Computed values

triclinic NbS₈SnTaTi [#2] / r²SCAN+rVV10 (remark: doubtful: it includes the strain energy of another functional's geometry) / energy of mixing from Nb2TiSnS8 and Ta2TiSnS8 in the P-1 structure -1.871 meV/atom